{"compound": "the reaction AlBr* + H* → Al* + HBr* on Al-terminated Al3Ta(110)", "method": "harmonic transition-state theory on optB88-vdW//rev-vdW-DF2", "remark": "the same calculation in rev-vdW-DF2 missed its lab check on barriers; only an estimate, as no saddle converged", "log10 of the backward rate constant in s⁻¹ (300 °C, per site at unit coverages)": 12.4}
{"compound": "Ta(CH3)Cl2(ads) → TaCl2(ads) + CH3(ads) on TaSi2(10-12) with Si termination", "method": "harmonic transition-state theory on RPBE//rev-vdW-DF2", "log10 of the backward rate constant in s⁻¹ (300 °C, per site at unit coverages)": 4.2}
{"compound": "reaction SiCH3* + H* → CH4* + Si* on Si-terminated tetragonal MoSi2(112) precovered with 14.5 O per nm²", "system": "slab cell with a surface area of 1.24 nm²", "method": "harmonic transition-state theory on r2SCAN+rVV10//rev-vdW-DF2", "remark": "the same calculation in rev-vdW-DF2 missed its lab check on clean surfaces' barriers; the surface itself rearranges; the layer rearranges into a higher form than its reference, and a lower one may exist; the layer has a lower arrangement that the search missed; may include a further rebuilding of the surface; the products may have a lower form, or attract", "log10 of the backward rate constant in s⁻¹ (300 °C, per site at unit coverages)": 8.8}
{"compound": "Al(CH3)2Cl* → Al(CH3)2* + Cl* on the Al-terminated Al3Ti(110) surface", "method": "harmonic transition-state theory on r2SCAN+rVV10//rev-vdW-DF2", "remark": "the same calculation in rev-vdW-DF2 missed its lab check on barriers; only an estimate, as no saddle converged", "log10 of the backward rate constant in s⁻¹ (300 °C, per site at unit coverages)": 12.0, "log10 of the reaction probability per collision from the gas (300 °C)": 0.0}
{"compound": "the reaction Cu(CH3)* + H* → Cu* + CH4* on Al-terminated θ-CuAl2(001)", "method": "harmonic transition-state theory on RPBE//rev-vdW-DF2", "remark": "the surface itself rearranges; the saddle is only one stage's, and another may be higher; DFT didn't follow the whole path", "log10 of the backward rate constant in s⁻¹ (300 °C, per site at unit coverages)": 2.0}
{"compound": "dissociation of adsorbed SiH3I into adsorbed SiH3 and I on Mo(321)", "method": "harmonic transition-state theory on r2SCAN+rVV10//rev-vdW-DF2", "remark": "the same calculation in rev-vdW-DF2 missed its lab check on barriers; it probably has a faster way to split; no saddle, as the path falls straight to the products; a reactant or product has no intact minimum", "log10 of the backward rate constant in s⁻¹ (300 °C, per site at unit coverages)": -9.1}
{"compound": "dissociation step cyclo[CH(SiI)CHCHCHCH]_ads → Cp_ads + SiI_ads on a δ-Ni2Si(100) slab terminated by Ni (bulk cell axes b < a < c)", "method": "harmonic transition-state theory on RPBE//rev-vdW-DF2", "remark": "a bond is so stretched that an adsorbate may be little more than its pieces", "log10 of the backward rate constant in s⁻¹ (300 °C, per site at unit coverages)": 6.6}
{"compound": "the reaction CH2CH* → CH2C* + H* on Si-terminated PtSi(011) (axes b < a < c)", "method": "harmonic transition-state theory on rev-vdW-DF2", "remark": "this method missed its lab check on barriers; the surface itself rearranges", "log10 of the backward rate constant in s⁻¹ (300 °C, per site at unit coverages)": 3.3}
{"compound": "RuH(PF2)(PF3)2* fragmentation step giving RuH(PF3)2* + PF2* on an Ru(0001) slab", "method": "harmonic transition-state theory on optB88-vdW//rev-vdW-DF2", "remark": "the same calculation in rev-vdW-DF2 missed its lab check on barriers; a bond is so stretched that an adsorbate may be little more than its pieces; a ligand is bound by another atom than usual; the saddle has no imaginary mode on a rigid slab; an earlier saddle may be higher", "log10 of the backward rate constant in s⁻¹ (300 °C, per site at unit coverages)": 9.3}
{"compound": "the reaction Co(NO)* → Co* + NO* on Al/Co-terminated CoAl(110)", "method": "harmonic transition-state theory on optB88-vdW//rev-vdW-DF2", "remark": "the same calculation in rev-vdW-DF2 missed its lab check on barriers; the program warned about an electronic state; the saddle has no imaginary mode on a rigid slab; an earlier saddle may be higher", "log10 of the backward rate constant in s⁻¹ (300 °C, per site at unit coverages)": 9.8}
{"compound": "AlH2Cl(ads) → AlHCl(ads) + H(ads) on Al-terminated γ-TiAl(110)", "method": "harmonic transition-state theory on r2SCAN+rVV10//rev-vdW-DF2", "remark": "the same calculation in rev-vdW-DF2 missed its lab check on barriers; the slab's lower magnetic state isn't used", "log10 of the backward rate constant in s⁻¹ (300 °C, per site at unit coverages)": 8.7, "log10 of the reaction probability per collision from the gas (300 °C)": 0.0}
{"compound": "the reaction Rh(EtCp)(chd)* + O* → Rh(cyclo[CH2CHCHCHCHCH])(EtCp)* + OH* on Rh(211)", "system": "chd: 1,3-cyclohexadiene", "method": "harmonic transition-state theory on RPBE//rev-vdW-DF2", "remark": "a bond is so stretched that an adsorbate may be little more than its pieces; the barrier may be too low, as DFT didn't follow the whole path; a much lower path may exist", "log10 of the backward rate constant in s⁻¹ (300 °C, per site at unit coverages)": -15.3}
{"compound": "the reaction SiFI2* → SiI2* + F* on Si-terminated C49-TiSi2(021) (axes a < c < b)", "method": "harmonic transition-state theory on RPBE//rev-vdW-DF2", "remark": "an adsorbate has partly split; the surface itself rearranges; only an estimate, as no saddle converged", "log10 of the backward rate constant in s⁻¹ (300 °C, per site at unit coverages)": 5.4}
{"compound": "the reaction SiH3OC(CH3)(CHC(CH3)(O))* → SiH2OC(CH3)(CHC(CH3)(O))* + H* on Ir(211)", "method": "harmonic transition-state theory on RPBE//rev-vdW-DF2", "remark": "a pose with a barely broken bond is lower; it probably has a faster way to split; the saddle is mainly another motion than the bond's breaking", "log10 of the backward rate constant in s⁻¹ (300 °C, per site at unit coverages)": -5.8}
{"compound": "acac loss from adsorbed SiCl3OC(CH3)(CHC(CH3)(O)), giving acac* + SiCl3*, on Ni/Si-terminated NiSi(111)", "system": "acac: acetylacetonate", "method": "harmonic transition-state theory on optB88-vdW//rev-vdW-DF2", "remark": "the same calculation in rev-vdW-DF2 missed its lab check on barriers; only an estimate, as no saddle converged", "log10 of the backward rate constant in s⁻¹ (300 °C, per site at unit coverages)": -4.3, "log10 of the reaction probability per collision from the gas (300 °C)": 0.0}
{"compound": "conversion of Al(CH3CH(CH2)CH3)2* and RhCl3* into Al(CH3CH(CH2)CH3)2Cl* and RhCl2* on aluminum/rhodium-terminated RhAl(110)", "method": "harmonic transition-state theory on rev-vdW-DF2", "remark": "this method missed its lab check on barriers; an adsorbate has partly split", "log10 of the backward rate constant in s⁻¹ (300 °C, per site at unit coverages)": -0.6}